Calculated properties

- 2D heterojunction of monolayer SnSe2 and polar α-In2Se3-structured monolayer Ga2Se3, 1×1-on-1×1 interface, polar layer strained to the common lattice, its dipole toward SnSe2 relative to its dipole pointing away: optB86b-vdW (remark: not checked against measurements; rough, as the gap is nearly or fully closed) change in the electrostatic potential step ΔV (vacuum above minus vacuum below) 1.902 V
- 2D heterojunction of monolayer WSe2 and polar α-In2Se3-structured monolayer In2S3, (toward WSe2) minus (away from WSe2) polarization, 2×2 on √3×√3 rotated by 30°, polar layer strained to fit: r²SCAN+rVV10 (remark: not checked against measurements; rough, as the gap is nearly or fully closed) change in the electrostatic potential step ΔV (vacuum above minus vacuum below) 3.067 V